S vacancy in the near-interface region of amorphous HfO₂ on a single MoS₂ layer, 1.5 Å into the monolayer MoS2 from interface 2, at a site bonded to 3 Mo, Fermi level at the VBM of monolayer MoS2, against orthorhombic S8 / HISS (remark: one site in one model; not checked against measurements) / ΔEf, charge state +1: 2.95 eV / ΔEf, charge state 0: 3.15 eV / ΔEf, charge state -2: 6.26 eV
clean (0001) face of β-Si₃N₄, reaction HfCl4 → HfCl3* + Cl* (dissociative adsorption), 1.50 nm² cell / HSE06-D3(BJ)//r2SCAN+rVV10 (remark: not checked against measurements) / product energy referenced to the separated reactants, at the energetically preferred site found: -6.80 eV